* cubic columbium (Nb) (Fd-3m), (111)-oriented surface, 11.0-Å-thick slab: GGA-PBEsol surface energy 2.61 J/m2 [expt.: Nb (Im-3m): mean surface energy = 2.1 J/m² (high temperature, printed temperature unit doubtful)]
* tetragonal Ga7NAs6 (I-4m2), substitutional Al on the Ga site (site 2 of 4), 1 of 14 replaced: GGA-PBEsol substitution energy -0.20 eV
* (001) orthorhombic TlFeBr3 surface (Pnma), 15.1-Å-thick slab: r2SCAN+rVV10 magnetic moment 0.80 μB/atom
* tetragonal VNi6Si (P4/mmm), substitutional Pt on the Ni site (next to 8 Ni and 4 Si), doped with 16.7% platinum: r²SCAN lattice constant a 3.566 Å, lattice constant c 7.163 Å, mean distance from the doped site to its 12 nearest neighbours 2.571 Å, change in volume per atom 7.048 %